Calculated properties

- TiRuPd2Si5 (P3m1): GGA-PBEsol atomic volume 15.7 Å3/atom
- CaPdPO6 (No. 149): TM atomic volume 11.5 Å3/atom
- Ta2Ru4CoNi (No. 123), -1% [001] uniaxial strain: GGA-PBEsol atomic volume 13.5 Å3/atom
- AgCuBi (I4/mmm): DFT-LDA atomic volume 19.2 Å3/atom